Calculated properties

formula  space group  case  functional  result
HfTiAsP  P6_3mc, no. 186  neutral missing Ti atom (VTi), 32-atom cell  r²SCAN  density of states within about 0.4 eV of the Fermi energy 0.408 states/eV per atom
Pd3NiSe8  C2/m  sheet, 1 layer  LDA  EA 5.10 eV
BaIrGa6  P4/mmm, no. 123  K dopant on a Ba site (KBa), 1 in 4  PET-MAD-S 1.6 (machine-learned potential)  substitutional energy 1.77 eV
HfCo2Ga  Fm-3m  neutral Ga vacancy, 32-atom cell, from the pure elements  SOGGA11  E_f 3.03 eV
Y6AlTe2  P-62m  -  GGA-PBEsol  lowest q = 0 optical phonon frequency ν_opt (minus sign if imaginary) 62.10 cm⁻¹
Ac2Cu2O2SeS  Imma  -  HSE  formation energy referenced to the P4/nmm phases of AcCuOS and AcCuOSe 0.853 meV per atom
Mg2Zn6SeS3Te4  Fmm2, no. 42  -  HSE  average distance from S to its 4 nearest neighbors 2.423 Å
Nb6NiCu  I4/mmm, no. 139  (1 0 0) slab, 11.6 Å film  HSE  density of states within about 0.2 eV of the Fermi energy 0.809 states/eV per atom